Formula & Space group & System & Functional & Remark & Result \\
\hline
Zr3Co2Ga4 & C2/m & (010) surface, 8.1 Å film & r²SCAN+rVV10 & doubtful: it includes the strain energy of another functional's geometry & surface energy 2.24 J m⁻² \\
Mg$_{6}$InBi$_{5}$ & #2 & - & PET-MAD-S 1.6 (machine-learned potential) & - & formation energy from the elements -0.15 eV atom⁻¹ \\
Ge$_{2}$C (110) & #141 & 7.4 Å thick layer & HISS & - & calculated E$_{gap}$ 0.00 eV \\
CaSn$_{2}$Br$_{6}$ & #12 & 2D sheet, 1-layer-thick film & rVV10 & - & calculated minimum direct band gap 2.716 eV \\
Ge$_{11}$Si & #115 & V$_\text{Si}$[0] defect, calculated in a cell of 48 atoms & SOGGA & - & calculated energy gap between occupied and unoccupied states 0.000 eV \\
filled skutterudite EuFe$_{4}$Sb$_{12}$ & - & Mn$_\text{Fe}$ defect, 1/8 substitution & PBEsol & not the ground state; doubtful: the cells may be in different spin or electronic states, so their differences needn't come from the stated change & relative change in volume per atom 0.895 % \\
CdZn$_{4}$Se$_{4}$Te & #5 & - & r2SCAN & - & cell volume per atom 25.0 Å3/atom \\
VAgAl$_{2}$ & #123 & Al$_\text{Ag}$[0] defect, supercell size: 32 atoms, reference: pure elements & PBEsol & - & defect formation energy 0.78 eV \\
Ba$_{2}$Pt$_{4}$Ga$_{3}$Sb & #21 & Sb$_\text{Pt}$[0] defect (site 1 of 3), supercell size: 30 atoms, reference: pure elements & PET-OMAD-S (machine-learned potential) & - & defect formation energy 0.78 eV \\
GaBP2 & Pm & neutral Li interstitial, 24-atom cell, from the pure elements & TPSS & doubtful: it includes the strain energy of another functional's geometry & defect formation energy 0.94 eV \\
Mg$_{2}$CdSn$_{3}$O$_{6}$ & #1 & N$_\text{O}$ defect (site 2 of 3), 1/12 substitution & optB86b-vdW & - & M$_{tot}$ per cell 0.957 μ_B; largest local magnetic moment (spin contribution) 0.197 μ_B \\
AuAg$_{5}$In$_{2}$ & #55 & V$_\text{Au}$[0] defect, calculated in a cell of 32 atoms & HSE06 & - & DOS within ~0.4 eV of E$_{F}$ 0.257 states/eV per atom \\
TbNi2Si2 & I4/mmm, tetragonal & - & HSE06 & - & calculated E$_{gap}$ 0.00 eV \\
BaCuBSe$_{3}$ (001) & #12 & 14.1 Å thick layer & r²SCAN+D4+SOC & - & EA 3.23 eV \\
LaY$_{5}$As$_{6}$ & #12 & - & HISS & - & DOS within ~0.4 eV of E$_{F}$ 0.040 states/eV per atom \\
Fe$_{5}$Pt$_{4}$Pd & #10 & Cr$_\text{Fe}$ defect (next to 4 Fe, 2 Pd and 6 Pt), 1/20 substitution & r2SCAN & - & unit-cell edge length a 4.608 Å; unit cell dimension b 2.747 Å; c 11.07 Å; mean dopant–neighbour distance over the 12 closest atoms 2.719 Å; relative change in volume per atom 0.422 % \\